Simulation summary

We ran HSE on C on O's site next to Mg on Hf's site in monoclinic HfO2 in P21/c (charge 0, spin 1, on the O site with 3 Hf at a mean 2.08 Å, about C1 symmetry, nucleus: O with 1 C at 1.33 Å, 1 Mg at 2.15 Å and 2 Hf at 2.18 to 2.73 Å, 1.33 Å from the atom with the most spin) (remark: the ground state is unsure) and found that its ¹⁷O principal hyperfine coupling constant (smallest in magnitude) is 10.6 MHz, its intermediate-magnitude principal value of the ¹⁷O hyperfine tensor is -21.7 MHz, its ¹⁷O A-tensor eigenvalue of largest magnitude is -31.8 MHz and its A_iso^core(¹⁷O) is 19.6 MHz.